Simulation summary

thermal ALD of Ir on Ir(111) using IrH(PF₃)₄ and CH₃CH(CH₃)OH, doses: 10 Pa for 2 s then 100 Pa for 10 s, with 5 s purges by a mean-field microkinetic model on rev-vdW-DF2 (worse than guessing on published processes) (remark: this model missed its lab check; no growth of Ir, with solid C favoured; that may be false, as this functional puts deposition too far uphill; not yet steady) → net Ir gain per ALD cycle at a substrate temperature of 200 °C 0.0060 atoms/nm², net Ir gain per ALD cycle at a substrate temperature of 300 °C 0.0077 atoms/nm²
Si0.5Ge0.5(100)-(2×1), with one Cl on each dimer atom, etch step (*Ge)SiCl3 + HCl(g) → *GeH + SiCl4(g) (HCl breaking the last Si-Ge back bond; once the site has reacted with 2 HCl), at the Si that starts bonded to Cl at 2.03, Cl at 2.03, Cl at 2.04 and Ge at 2.43 Å, whose 2.43 Å bond breaks, 1.22 nm² cell by r²SCAN+rVV10 (remark: includes the strain of a crowded layer; may include the relief of strain in an etched pit; one random arrangement of the alloy; other bonds change too) → product Ge-H bond length (new bond) 1.53 Å
a-InGaZnO (In:Ga:Zn = 1:1:4), Zn atom (bonded to 4 O; 3.82 Å from the defect) at an O vacancy holding one H (charge -1; as H on metal; the missing O was bonded to 1 In, 1 Ga and 2 Zn; nearest metals Zn at 1.6 Å, In at 1.6 Å, Zn at 2.1 Å, Zn at 2.4 Å and Ga at 2.9 Å) by LAK on r²SCAN geometries (remark: such values missed their lab check; a learned potential made the glass; it may ionize in a larger cell; metals trap two of the electrons, and in HSE06 such forms are almost never as stable as charge +1) → nuclear quadrupole coupling constant C_Q of ⁶⁷Zn -15.3 MHz
2-atom Rh cluster on bare β-Si₃N₄(0001), lowest form found, unreacted with the surface by HSE06+D3(BJ)//r²SCAN+rVV10 (remark: the same calculation in r2SCAN+rVV10 missed its lab check; the surface is metastable, as it has a lower form) → per-atom dissociation energy of the supported cluster into isolated adatoms 0.07 eV, E_detach (one atom to an isolated adatom) 0.15 eV, cluster binding energy per atom with respect to atoms in vacuum (> 0 if bound) 4.69 eV
reaction NiCp(NO)* + H* → Ni(NO)* + CpH* on Si-terminated NiSi2(111) by r²SCAN+rVV10//rev-vdW-DF2 (remark: this method puts whole depositions too far uphill) → ΔE_r (each adsorbed species calculated separately) -0.20 eV
appearance of Br⁺ from gaseous FeBr(CO)₄ under electron impact (co-products: Fe(CO)₄ + 2 e⁻) by PBE0-D3(BJ)//ωB97X-D3(BJ) (remark: not checked against measurements; a ground state's spin is unsure) → thermochemical threshold E_th(0 K) 14.40 eV
Al, Hf substitutional by DFT-r2SCAN (remark: the same calculation in PBEsol missed its lab check) → diagonal component of the isotropic elastic dipole tensor, P_11 = P_22 = P_33 (positive for lattice expansion) 4.2 eV
C (Fd-3m), Al on C's site next to a vacancy of C, in its lowest form at each charge by DFT-HSE06 → relaxation volume in charge state 0 4.8 Å3, lowest (most negative or least positive) strain derivative of the formation energy among defect orientations, (001) biaxial tension, q = 0 -307 meV/%, (dE_f/dε_∥)_max over orientations, (001) biaxial strain, tension positive, q = 0 -222 meV/%, strain derivative of the defect formation energy for uniaxial stress along [110] (tensile strain positive), charge state 0, minimum over defect orientations -268 meV/%, dE_f/dε for uniaxial stress ∥ [110] (ε > 0 in tension, q = 0, max. over orientations) -19 meV/%
a-InGaZnO (In:Ga:Zn = 4:2:3), O atom (bonded to 1 Ga and 3 Zn at 1.96 to 2.10 Å), defect-free, quenched sample 5 by r²SCAN with semicore states (remark: such values missed their lab check; a learned potential made the glass) → ¹⁷O quadrupole coupling C_Q (eQV_zz/h) 2.95 MHz
unpassivated silicon (100) in the p(2×2) tilted-dimer structure, C atom (in CH3; bonded to 3 H, and to Si of the surface) of reacted BMe3 (split into C2H6B (on Si) and CH3 (on Si)), coverage 0.85 per nm² by r²SCAN on r²SCAN+rVV10 geometries (remark: other products may be lower) → C Bader charge (ground state) -0.57 e, Bader charge on core-ionised C, counting the hole's positive charge -1.39 e, adsorbate Bader electron gain in the core-hole state (overstates charge transfer) 0.24
Ru(0001), with a quarter layer of O in hcp hollows (2×2), C atom (bonded to 3 H and Si; C-Si 1.86 Å; one of 2 alike) of intact adsorbed SiMe3(NEt2), coverage 0.99 per nm² by r²SCAN on r²SCAN+rVV10 geometries (remark: the hole is probably overscreened in this small cell) → Bader charge on core-ionised C, counting the hole's positive charge -1.39 e, adsorbate Bader electron gain in the core-hole state (overstates charge transfer) 0.30
N_O defect in a-In-Ga-Zn-O with a cation ratio of In:Ga:Zn = 4:1:1, at an O site originally bonded to Ga at 1.98 Å, In at 2.11 Å, In at 2.23 Å, In at 2.43 Å by DFT-r2SCAN (remark: a learned potential made the glass; not checked against measurements, and a related check on crystals missed; a single hole may be bound too weakly; one site in one model) → donor level (+/0) below E_c 0.51 eV, acceptor level (0/-) below E_c 0.48 eV, donor level (+/0) above E_v 0.83 eV, acceptor level (0/-) above E_v 0.85 eV
nitrogen substituting for oxygen in amorphous InGaZnO₄, charge -1, as a nitride ion, with N bonded to Ga at 1.91 Å, Zn at 1.92 Å, Ga at 1.94 Å, In at 2.18 Å by DFT-r2SCAN (remark: a learned potential made the glass) → harmonic wavenumber of the highest localised defect vibration (host immobilised) 713 cm-1, Bader effective charge of that N -1.60 e
monoclinic HfO₂ (-111) surface after fluorination (18.3 × 10¹⁴ F atoms/cm²), C atom (bonded to 3 H and C) of intact adsorbed EtOH, coverage 0.76 per nm² by PBEsol ΔSCF on r²SCAN+rVV10 geometries (remark: its lab check passed, but had no case like this; the surface is metastable, as it has a lower form; a bond of the surface opens) → C 1s core ionization energy (relative to the vacuum level of the surface with no adsorbate, calibrated using one experimental peak) 291.02 eV
wurtzite AlN with Zn on 16.7% of the cation sites and Hf on 16.7% of the cation sites, stress-free, one quasi-random Al32Zn8Hf8N48 cell, single domain by r²SCAN+rVV10 (remark: this method missed its lab check) → piezoelectric strain constant d33 12.4 pm/V, piezoelectric strain constant d31 -4.7 pm/V, piezoelectric strain constant d15 -3.2 pm/V, d33,f of a substrate-clamped film along the c axis 7.95 pm/V
dual cation-doped m-ZrO₂ (P21/c) with Gd on 6.25% and Ga on 6.25% of cation sites and charge-compensating vacancies on 3.12% of O sites, stress-free, one quasi-random Zr28Gd2Ga2O62 cell by DFT-PBEsol → orientationally averaged static dielectric constant, clamped cell 20.6, lowest principal static dielectric constant at constant strain 17.7, intermediate principal low-frequency dielectric constant at constant strain, ionic plus electronic 21.6, highest principal static relative permittivity at constant strain 22.6
reaction H₂* + F* → HF* + H* on Al-terminated Al₃Ti(110) by harmonic transition-state theory on optB88-vdW//rev-vdW-DF2 (remark: the same calculation in rev-vdW-DF2 missed its lab check on barriers; the saddle has no imaginary mode on a rigid slab; DFT didn't follow the whole path) → log10 of the forward rate coefficient in s⁻¹ per surface site at 200 °C, for unit coverages of the reactants -5.2, log10 of the forward rate coefficient in s⁻¹ per surface site at 300 °C, for unit coverages of the reactants -2.7, log10 of the forward rate coefficient in s⁻¹ per surface site at 400 °C, for unit coverages of the reactants -1.0, log10 of the site-normalized backward rate constant in s⁻¹ at unit coverages, 300 °C 10.3
6-cation-layer rutile (P42/mnm) TiO₂(100) slab in vacuum, 2×2 cell, with 1 NH3 taken up on each face per 54 Å² cell by LDA on r²SCAN+rVV10 geometries (remark: not checked against measurements; sensitive to the arrangement of H) → absolute vacuum-level difference between the two surfaces 0.01 eV
Mo(110) (clean surface), C atom (in C6H6N; bonded to H and 2 C, and to 2 Mo of the surface; one of 2 alike) of the adsorbed product of the step aniline → NHPh* + H* (aniline dissociates at a bond to H), coverage 0.89 per nm² by PBEsol ΔSCF on r²SCAN+rVV10 geometries (remark: not checked against measurements; the product may have lower forms) → C 1s CLS after adding the surface's pre-adsorption work function (ref. C in gas-phase aniline, bonded to H and 2 C, non-H neighbours at 1.39 and 1.40 Å) -0.53 eV
cobalt-doped Hf₀.₅Zr₀.₅O₂, monoclinic P21/c polymorph, 9.38% cation-site substitution, 4.69% of O sites vacant as compensation, stress-free, one quasi-random Zr15Hf14Co3O61 cell by r²SCAN+rVV10 (remark: not checked against measurements) → pseudocubic short-axis length 5.126 Å, intermediate pseudocubic lattice parameter 5.140 Å, pseudocubic long-axis length 5.289 Å
AlN, Fe substitutional on Al, charge -1, 4 unpaired electrons by DFT-r2SCAN → distance between Fe and its nearest N neighbour 2.00 Å, bond-stretching force constant k between Fe and its nearest N neighbor 5.8 eV/Å², 2nd to 3rd shortest Fe–N interatomic distance 2.03 Å, k_stretch(Fe–N) for the 2nd–3rd closest N atoms to Fe 5.0 eV/Å², d(Fe–N) for the 4th nearest N atom 2.07 Å, Fe–N stretching force constant for the 4th nearest N atom 4.3 eV/Å²
pristine TiN(100), C atom (bonded to O and Ru, and to Ti of the surface; one of 2 alike) of intact adsorbed tricarbonyl(2,3-dimethylbutadiene)ruthenium, coverage 0.86 per nm² by RPBE ΔSCF on r²SCAN+rVV10 geometries (remark: not checked against measurements) → C 1s XPS chemical shift vs. C bonded to O and Ru in the free Ru(dmbd)(CO)₃ molecule, corrected by adding the bare surface's work function -4.68 eV
gas-phase EI fragmentation Mg(O₂CH) + e⁻ → [O₂CH]⁺ (rearrangement ion) + Mg + 2e⁻ by ωB97M-V//ωB97X-D3(BJ) (remark: not checked against measurements) → thermochemical threshold E_th(0 K) 10.97 eV
the reaction Al(CH3)3* → Al(CH3)2* + CH3* on Al-terminated θ-CuAl2(001) precovered with 2.2 acac per nm², 1.83 nm² cell, acac: acetylacetonate by optB88-vdW//rev-vdW-DF2 (remark: the same calculation in rev-vdW-DF2 missed its lab check on clean surfaces' barriers; the surface itself rearranges; the layer rearranges into a higher form than its reference, and a lower one may exist; the layer has a lower arrangement that the search missed; the barrier may be too low, as DFT didn't follow the whole path; getting through the layer probably has a higher barrier) → reverse activation barrier from the separately adsorbed products 1.80 eV